| Compound | Symmetry | Functional | Result |
|---|---|---|---|
| C₁₂H₁₁Cl₂HgNO₃ | P-1, no. 2 | r2SCAN+rVV10 shifted to the HSE06 gap | refractive index n (λ → ∞) 1.84; optical dielectric constant 3.38; 589 nm refractive index 1.90; zero-frequency electronic birefringence Δn(0) 0.294; optical birefringence at 589 nm 0.345; Abbe coefficient 18 |
| K₂CaMgBi₂ | P-4m2, no. 115 | r2SCAN shifted to the HSE06 gap + spin-orbit coupling | refractive index n (λ → ∞) 2.91; optical dielectric constant 8.49; 589 nm refractive index 3.56; zero-frequency electronic birefringence Δn(0) 0.102; optical birefringence at 589 nm 0.048; lowest photon energy with direct absorption coefficient α_dir ≥ 1 μm⁻¹ 0.94 eV |